DFT results

[r2SCAN on HSE06 geometries] monoclinic ZrO2 (space group P21/c), Si on Zr's site next to Si on Zr's site, charge -1, spin 1/2, about C1 symmetry, nucleus: O with 1 Si at 1.81 Å and 3 Zr at 2.19 to 2.29 Å, 2.21 Å from the atom with the most spin (remark: this charge is never the stable one; in a test radical the isotropic part was over 25% off the all-electron value): isotropic ¹⁷O hyperfine coupling a = -6.98 MHz, axial ¹⁷O hyperfine coupling b (A∥ = a + 2b) = -2.68 MHz
[HSE06] o-HfO2 (space group #29), point defect W(Hf), charge +1, spin 1/2, about C1 symmetry, nucleus: O with 1 W at 2.06 Å and 3 Hf at 2.16 to 2.30 Å, 2.06 Å from the atom with the most spin (remark: the electron may be partly the host's own): isotropic ¹⁷O hyperfine coupling a = 0.76 MHz, axial ¹⁷O hyperfine coupling b (A∥ = a + 2b) = -4.85 MHz, quadrupole coupling eQVzz/h of ¹⁷O = -2.22 MHz, field-gradient asymmetry η = 0.77, net spin on the atom (in its Voronoi cell) = 0.038 electrons, net p spin on the atom (in its PAW sphere) = 0.011 electrons
[HSE06] α-Al2O3 (space group #167), point defect Rh(i), charge +2, spin 1/2, about Ci symmetry, nucleus: O with 4 Al at 1.85 to 1.98 Å, 4.67 Å from the atom with the most spin, mean of 2 alike: isotropic ¹⁷O hyperfine coupling a = -3.54 MHz, axial ¹⁷O hyperfine coupling b (A∥ = a + 2b) = -0.73 MHz, quadrupole coupling eQVzz/h of ¹⁷O = 2.28 MHz, field-gradient asymmetry η = 0.65, net spin on the atom (in its Voronoi cell) = 0.004 electrons, net p spin on the atom (in its PAW sphere) = 0.003 electrons
[DD-PBE0 on HSE06 geometries] hexagonal La2O3 (space group P-3m1), N on O's site next to interstitial H, charge +1, spin 1/2, on the O site with 6 La at a mean 2.73 Å, about C1 symmetry, nucleus: O with 4 La at 2.39 to 2.49 Å and 1 H at 2.41 Å, 3.02 Å from the atom with the most spin (remark: this charge is never the stable one): isotropic ¹⁷O hyperfine coupling a = -4.37 MHz, axial ¹⁷O hyperfine coupling b (A∥ = a + 2b) = -5.18 MHz, quadrupole coupling eQVzz/h of ¹⁷O = -1.04 MHz, net spin on the atom (in its Voronoi cell) = 0.029 electrons
[DD-PBE0 on HSE06 geometries] MgO (space group Fm-3m), Al on Mg's site next to a vacancy of Mg, charge 0, spin 1/2, about Cs symmetry, nucleus: O with 5 Mg at 2.00 to 2.07 Å, 3.05 Å from the atom with the most spin, mean of 2 alike (remark: HSE06, which gave the structure, may spread the hole too far; its structure isn't quite that of the measured centre): isotropic ¹⁷O hyperfine coupling a = -3.62 MHz, axial ¹⁷O hyperfine coupling b (A∥ = a + 2b) = -4.25 MHz, quadrupole coupling eQVzz/h of ¹⁷O = 1.13 MHz, net spin on the atom (in its Voronoi cell) = 0.023 electrons
[PBEsol on HSE06 geometries] c-In2O3, nearest-neighbor Ge(In)–Zn(In) pair, charge +1, spin 1/2, on the In site with 6 O at a mean 2.18 Å and the In site with 6 O at a mean 2.19 Å, about C1 symmetry, nucleus: O with 1 Zn at 2.19 Å and 3 In at 2.26 to 2.43 Å, with the most spin (remark: a lower, rearranged state exists): isotropic ¹⁷O hyperfine coupling a = -26.9 MHz, axial ¹⁷O hyperfine coupling b (A∥ = a + 2b) = -64.4 MHz, quadrupole coupling eQVzz/h of ¹⁷O = -7.60 MHz, net spin on the atom (in its Voronoi cell) = 0.433 electrons
[r2SCAN on HSE06 geometries] α-quartz SiO2 (space group #154), nearest-neighbor N(O)–Zr(Si) pair, charge +2, spin 1/2, about C1 symmetry, nucleus: O with 1 Si at 1.63 Å and 1 Zr at 1.91 Å, 2.76 Å from the atom with the most spin (remark: in a test radical the isotropic part was over 25% off the all-electron value): isotropic ¹⁷O hyperfine coupling a = -6.76 MHz, axial ¹⁷O hyperfine coupling b (A∥ = a + 2b) = -3.73 MHz
[DD-PBE0 on HSE06 geometries] ordered Hf0.5Zr0.5O2 (space group #7), nearest-neighbor W(Hf)–Y(Zr) pair, polar orthorhombic phase, Hf and Zr in alternate (001) planes, charge -1, spin 1, about C1 symmetry, nucleus: O with 1 W at 2.05 Å, 1 Hf at 2.14 Å and 1 Zr at 2.16 Å, 2.05 Å from the atom with the most spin: isotropic ¹⁷O hyperfine coupling a = 2.23 MHz, axial ¹⁷O hyperfine coupling b (A∥ = a + 2b) = 2.24 MHz, quadrupole coupling eQVzz/h of ¹⁷O = 2.76 MHz, net spin on the atom (in its Voronoi cell) = 0.073 electrons
[r2SCAN on HSE06 geometries] cubic Y2O3, nearest-neighbor Ca(Y)–Hf(Y) pair, charge +1, spin 1/2, on the Y site with 6 O at a mean 2.28 Å and the Y site with 6 O at a mean 2.28 Å, about C1 symmetry, nucleus: O with 3 Y at 2.30 to 2.53 Å and 1 Ca at 2.51 Å, with the most spin (remark: in a test radical the isotropic part was over 25% off the all-electron value): isotropic ¹⁷O hyperfine coupling a = -69.8 MHz, axial ¹⁷O hyperfine coupling b (A∥ = a + 2b) = -94.7 MHz
[PBEsol on HSE06 geometries] beta-Ga2O3, nearest-neighbor Fe(Ga)–Zn(Ga) pair, charge -1, spin 5/2, on the Ga site with 4 O at a mean 1.84 Å and the Ga site with 6 O at a mean 2.00 Å, about C1 symmetry, nucleus: O with 2 Ga at 1.83 Å and 1 Fe at 1.97 Å, 1.97 Å from the atom with the most spin: isotropic ¹⁷O hyperfine coupling a = -17.2 MHz, axial ¹⁷O hyperfine coupling b (A∥ = a + 2b) = -1.58 MHz, quadrupole coupling eQVzz/h of ¹⁷O = 5.66 MHz, net spin on the atom (in its Voronoi cell) = 0.130 electrons